{"formula": "cubic Y2O3", "sg": "Ia-3", "case": "F_O-Hf_Y complex, charge -2, spin 1, on the Y site with 6 O at a mean 2.28 Å, about C1 symmetry, nucleus: Y with 5 O at 2.26 to 2.34 Å and 1 F at 2.32 Å, 3.69 Å from the atom with the most spin", "xc": "PBEsol on HSE06 geometries", "remark": "hardly checked against measurements for such a metal; the orbital term is left out, and may be large; the isotropic part lacks core polarization", "A_iso(⁸⁹Y) [MHz]": -11.3, "Y-89 axial HFCC b (A∥ = a_iso + 2b) [MHz]": -0.91}